Computed values

r2SCAN+U run on GeMo31O47N [P1] finished: Debye-averaged speed of sound = 3.33 km s⁻¹, maximum sound velocity over all directions = 7.35 km s⁻¹, minimum sound velocity over all directions = 2.28 km s⁻¹, characteristic acoustic impedance of the polycrystalline material = 43.0 MRayl, amorphous limit of the lattice thermal conductivity at room temperature from the Cahill model = 1.12 W m-1 K-1
r2SCAN+U run on Ca16YCu31O64 [P-1, No. 2] finished: Debye-averaged speed of sound = 3.72 km s⁻¹, maximum sound velocity over all directions = 8.31 km s⁻¹, minimum sound velocity over all directions = 2.34 km s⁻¹, characteristic acoustic impedance of the polycrystalline material = 31.9 MRayl, amorphous limit of the lattice thermal conductivity at room temperature from the Cahill model = 1.22 W m-1 K-1
r2SCAN+U run on Co8OsO4(SO4)7 [Pm] finished: Debye-averaged speed of sound = 3.46 km s⁻¹, maximum sound velocity over all directions = 7.00 km s⁻¹, minimum sound velocity over all directions = 2.87 km s⁻¹, characteristic acoustic impedance of the polycrystalline material = 23.8 MRayl, amorphous limit of the lattice thermal conductivity at room temperature from the Cahill model = 1.12 W m-1 K-1